First-principles data

hybrid DFT (HSE06) gives Zn substituting for Al (site 7 of 8) in Al8PAs3Sb4 in Pm (1 in 16) a calculated widest band gap in the vicinity of the Fermi level of 0.945 eV and a calculated occupied-unoccupied gap of 0.000 eV.